Simulation summary

PET-OMAD-S (machine-learned potential) predicts that an ultrathin sheet of ordered Mg0.25Cd0.75I2 (remark: doubtful: the cell and its end members may not have kept one structure) has an energy of mixing from CdI2 and MgI2 as such sheets of 0.779 meV/atom.
DFT (PBE) gives a sheet of MgCdI4 (remark: doubtful: the cell and its end members may not have kept one structure) an energy of mixing from CdI2 and MgI2 as such sheets of 3.254 meV/atom.